First-principles data

Ga4PAsSb2 (I-4); r²SCAN+D3(BJ); directional harmonic mean hole mass ⟨1/m$_{h}$*⟩⁻¹: 0.129 mₑ